[r2SCAN+rVV10] AgCd3GaS5 in P1: mass density = 4.77 g/cm3, energy relative to competing phases = 7 meV per atom, cohesive energy of the solid = 3.27 eV per atom
[DFT-r2SCAN] Cu11Ga3 in Amm2: mass density = 8.97 g/cm3, energy relative to competing phases = 0 meV per atom, cohesive energy of the solid = 3.76 eV per atom, D(E_F) = 0.30 per eV per atom
[DFT-r2SCAN] NbPd2Pt in I4/mmm: mass density = 13.49 g/cm3, energy relative to competing phases = 18 meV per atom, cohesive energy of the solid = 5.62 eV per atom, D(E_F) = 0.49 per eV per atom
[r2SCAN+U] triclinic LiO10V4 in P1, No. 1: mass density = 2.93 g/cm3, energy relative to competing phases = 50 meV per atom
[DFT-r2SCAN] triclinic Au4Ba8O16SrZr in P1, No. 1: mass density = 7.11 g/cm3, energy relative to competing phases = 137 meV per atom, cohesive energy of the solid = 4.92 eV per atom
[DFT-r2SCAN] monoclinic F40In7Mg8Mn in C2, No. 5: mass density = 4.16 g/cm3, energy relative to competing phases = 26 meV per atom, cohesive energy of the solid = 4.45 eV per atom
[r2SCAN+rVV10] monoclinic AuCo2Te4 in C2/m, No. 12: mass density = 8.82 g/cm3, energy relative to competing phases = 127 meV per atom, cohesive energy of the solid = 3.44 eV per atom, D(E_F) = 0.32 per eV per atom
[DFT-r2SCAN] Zr8BN7 in Fm-3m: mass density = 7.04 g/cm3, cohesive energy of the solid = 7.12 eV per atom, D(E_F) = 0.316 per eV per atom
[r2SCAN+rVV10] monoclinic In2Na2S6Si in Cc, No. 9: mass density = 3.05 g/cm3, energy relative to competing phases = 1 meV per atom, cohesive energy of the solid = 3.82 eV per atom; vs lab value: density = 3.065 g/cm³ (monoclinic, single crystal, calculated from cell, X-ray)
[DFT-r2SCAN] MgSnTeO6 in P-31c: mass density = 5.77 g/cm3, energy relative to competing phases = 67 meV per atom, cohesive energy of the solid = 4.46 eV per atom
[DFT-r2SCAN] hexagonal Al3Ge2Mg3Pt in P-62m, No. 189: mass density = 5.21 g/cm3, energy relative to competing phases = 6 meV per atom, cohesive energy of the solid = 3.76 eV per atom, D(E_F) = 0.18 per eV per atom
[DFT-r2SCAN] orthorhombic O3OsSr in Pnma, No. 62: mass density = 8.77 g/cm3, energy relative to competing phases = 70 meV per atom, cohesive energy of the solid = 5.60 eV per atom, D(E_F) = 0.22 per eV per atom
[r2SCAN+U] triclinic CrO56P16W7 in P-1, No. 2: mass density = 4.36 g/cm3, energy relative to competing phases = 4 meV per atom
[DFT-r2SCAN] tetragonal Sc2Ti in I4/mmm, No. 139, NM calculation: mass density = 3.43 g/cm3, cohesive energy of the solid = 4.11 eV per atom, D(E_F) = 1.606 per eV per atom
[DFT-r2SCAN] cubic SbTa3 in Pm-3n, No. 223: mass density = 15.08 g/cm3, energy relative to competing phases = -7 meV per atom, cohesive energy of the solid = 6.77 eV per atom, D(E_F) = 0.30 per eV per atom
[DFT-r2SCAN] cubic Ir31W in Pm-3m, No. 221: mass density = 22.38 g/cm3, energy relative to competing phases = 15 meV per atom, cohesive energy of the solid = 7.18 eV per atom, D(E_F) = 0.92 per eV per atom
[DFT-r2SCAN] Ba7Sr8TaO4(O2)14 in P1: mass density = 5.13 g/cm3, energy relative to competing phases = 108 meV per atom, cohesive energy of the solid = 4.76 eV per atom
[DFT-r2SCAN] MnCoAs in Pnma: mass density = 7.87 g/cm3, energy relative to competing phases = 37 meV per atom, cohesive energy of the solid = 3.90 eV per atom, D(E_F) = 0.26 per eV per atom
[DFT-r2SCAN] rhombohedral BaK in R-3m, No. 166: mass density = 2.01 g/cm3, cohesive energy of the solid = 1.42 eV per atom, D(E_F) = 0.90 per eV per atom
[r2SCAN+rVV10] orthorhombic Ac3AlS6 in Cmc21, No. 36: mass density = 5.30 g/cm3, energy relative to competing phases = 23 meV per atom, cohesive energy of the solid = 5.62 eV per atom
[DFT-r2SCAN] monoclinic Br5CsHg2 in P21/m, No. 11: mass density = 5.28 g/cm3, energy relative to competing phases = -3 meV per atom, cohesive energy of the solid = 2.00 eV per atom
[HSEsol] tetragonal AgAl16Pb7Te32 in I422, No. 97: mass density = 5.85 g/cm3, energy relative to competing phases = 37 meV per atom
[DFT-r2SCAN] rhombohedral platinum cobaltate in R-3m, No. 166: mass density = 11.59 g/cm3, energy relative to competing phases = -110 meV per atom, cohesive energy of the solid = 5.07 eV per atom, D(E_F) = 0.10 per eV per atom
[DFT-r2SCAN] tetragonal Pt3Ru2 in I4/mmm, No. 139: mass density = 17.96 g/cm3, energy relative to competing phases = -2 meV per atom, cohesive energy of the solid = 5.96 eV per atom, D(E_F) = 0.98 per eV per atom
[DFT-r2SCAN] cubic LaPtSi in P213, No. 198: mass density = 8.94 g/cm3, energy relative to competing phases = -59 meV per atom, cohesive energy of the solid = 6.00 eV per atom, D(E_F) = 0.46 per eV per atom
[DFT-r2SCAN] tetragonal Be3Cd4NiP16Sn8 in I-4, No. 82: mass density = 4.54 g/cm3, energy relative to competing phases = 58 meV per atom, cohesive energy of the solid = 3.33 eV per atom
[DFT-r2SCAN] hexagonal CuIrTi in P63/mmc, No. 194: mass density = 12.32 g/cm3, energy relative to competing phases = 152 meV per atom, cohesive energy of the solid = 5.72 eV per atom, D(E_F) = 0.48 per eV per atom
[DFT-r2SCAN] Li2SrTa2O7 in Cmcm: mass density = 6.78 g/cm3, energy relative to competing phases = -4 meV per atom, cohesive energy of the solid = 6.42 eV per atom
[r2SCAN+D4] monoclinic SbSe4Te in P2/m, No. 10: mass density = 5.76 g/cm3, energy relative to competing phases = 44 meV per atom, D(E_F) = 0.40 per eV per atom
[r2SCAN+rVV10] tetragonal La4Ni2Ru in I-42d, No. 122: mass density = 7.45 g/cm3, energy relative to competing phases = 45 meV per atom, cohesive energy of the solid = 5.00 eV per atom, D(E_F) = 0.29 per eV per atom
[r2SCAN+rVV10] triclinic Ag4Se2Te in P1, No. 1: mass density = 7.61 g/cm3, energy relative to competing phases = 47 meV per atom, cohesive energy of the solid = 3.00 eV per atom
[SCAN] polar orthorhombic zirconia: mass density = 6.00 g/cm3; vs lab value: ZrO2 (monoclinic, P21/c): density = 5.65 g/cm³